r2SCAN run on Bi4PtPd3 (Cm, #8) finished: EFG V_zz (Pt) = 5.51 ×10²¹ V/m², asymmetry parameter of the electric field gradient at Pt = 0.83
r2SCAN run on AuPdBa6 (P-31c, #163) finished: EFG V_zz (Ba) = -7.57 ×10²¹ V/m², asymmetry parameter of the electric field gradient at Ba = 0.30, magnitude of the Ba quadrupole coupling constant = 43.2 MHz, highest ν_NQR(Ba) = 21.9 MHz, EFG V_zz (Pd) = 0.49 ×10²¹ V/m², asymmetry parameter of the electric field gradient at Pd = 0.00